DFT results

compound, space group, case, measured, theory, calculated band-gap energy [eV]
LiBSe2, Cm, P = 15 GPa, -, AM05, 0.0
SrGaGeH, P3m1, -1% biaxial strain parallel to (10-10), -, HSE06@PBE, 1.0
OsBC, P63mc, -, -, LDA, 0.0
InAsAlN3, P21, -, -, HSE, 2.1
Li4NCl, R-3m, -1% biaxial strain in the (0001) plane, -, GLLB-SC, 4.1
CuAlCr4S8, F-43m, +1% biaxial strain parallel to (111), -, GGA-PBEsol, 0.0
SnSi2, I-4m2, "-2.25% biaxial strain in the (001) plane, other dimensions held", -, r2SCAN+SOC, 0.3
NaVS2, P-3m1, -, -, GGA-PBE, 0.0
NiPt, P2, -, "Pt0.5Ni0.5 (alloy, disordered fcc, Fm-3m): band gap 0 eV (a metal, no gap)", GGA-PBE, 0.0
HfSnO4, Cmmm, -, -, GLLB-SC, 4.9
TaCo2Al, P4/mmm, ferromagnetic configuration, -, GGA-PBE, 0.0
WSeTe, P63mc, -, -, HSE, 1.1
ScSi2TaO8, I-4m2, -, -, HSEsol, 5.4
MgZnSi2O6, R3, -, -, GGA-PBEsol, 4.5
Cs2TiF6 (cesium hexafluorotitanate(IV)), P-3m1, uniaxially strained by -2.4% along [1-100], -, r²SCAN, 5.5
TiWSe5, Pmn21, P = 2.5 GPa, -, r²SCAN, 0.5